[PBEsol] single Mg atom adsorbed at the B step edge (triangular microfacet) of Ir(111) (remark: the same calculation in r2SCAN+rVV10 missed its lab check on metal adatoms): adsorption energy at the step's foot, from the free atom (negative if bound) = -3.573 eV
[PBEsol] single Ti adatom at a square-microfacet (A-type) step on the Rh(111) surface (remark: the same calculation in r2SCAN+rVV10 missed its lab check on metal adatoms): adsorption energy at the step's foot, from the free atom (negative if bound) = -7.995 eV
[PBEsol] single Mo adatom at a square-microfacet (A-type) step on the Re(0001) surface (remark: the same calculation in r2SCAN+rVV10 missed its lab check on metal adatoms): adsorption energy at the step's foot, from the free atom (negative if bound) = -7.115 eV
[PBEsol] single Mn adatom at a square-microfacet (A-type) step on the Zn(0001) surface (remark: the same calculation in r2SCAN+rVV10 missed its lab check on metal adatoms; the adatom is metastable, as it's lower once it enters or rearranges the surface): adsorption energy at the step's foot, from the free atom (negative if bound) = -2.980 eV
[PBEsol] a single W adatom at a B step (with a triangular microfacet) of Ag(111) (remark: the same calculation in r2SCAN+rVV10 missed its lab check on metal adatoms; the adatom is metastable, as it's lower once it enters or rearranges the surface): adsorption energy at the step's foot, from the free atom (negative if bound) = -3.822 eV